{"compound": "KSr2BiO5", "space_group": "Immm, orthorhombic", "method": "MACE-MPA-0 (machine-learned potential)", "mean atomic volume [Å³ per atom]": 17.7}
{"compound": "FeCo6Al5", "space_group": "C2/m", "system": "Hg substituting for Al (site 3 of 3), 1 in 15", "method": "DFT (r2SCAN)", "a [Å]": 4.030, "unit-cell parameter b [Å]": 12.11, "length of lattice vector c [Å]": 5.708, "average distance from the dopant site to its 8 nearest neighbors [Å]": 2.540, "atomic volume change ΔΩ/Ω_0 [%]": 2.503}
{"compound": "Sb4S3Se3", "space_group": "Pmc21", "system": "sheet, 1 layer", "method": "r²SCAN+D3(BJ)", "average electron effective mass [m₀]": 0.23}
{"compound": "chalcopyrite ZnGeN2", "system": "O_i^{0}, 32-atom cell", "method": "DFT-PBEsol", "largest displacement magnitude among host-lattice atoms [Å]": 0.562}
{"compound": "cubic perovskite BaNbO3", "space_group": "Pm-3m, cubic", "system": "Cs_Ba, 1 in 8", "method": "optB88-vdW", "remark": "doubtful: it includes the strain energy of another functional's geometry", "substitutional energy [eV]": 2.01}
{"compound": "LaC8", "space_group": "P6/mmm, hexagonal", "method": "PET-OMAD-S (machine-learned potential)", "C11 [GPa]": 656.0, "C12 [GPa]": 109.1, "C13 [GPa]": 40.22, "C33 [GPa]": 116.1, "C44 [GPa]": -16.02}
{"compound": "ordered Cs1.5K0.5AgSb", "space_group": "Pm, monoclinic", "method": "DFT-PBEsol", "bulk modulus B [GPa]": 16}
{"compound": "BaNi2Ge", "space_group": "R-3m, rhombohedral", "method": "TASK", "density of states within about 0.2 eV of the Fermi energy [states/eV per atom]": 0.636, "Fermi velocity averaged over the Fermi surface [10⁵ m/s]": 4.643}